First-principles data

Crystal, Symmetry, Method, Mean Bader basin volume (Ba) [Å³], Mean Bader basin volume (Au) [Å³], Mean Bader basin volume (N) [Å³]
BaAuN, C2/m, r2SCAN+rVV10, 26.5, 28.7, 16.2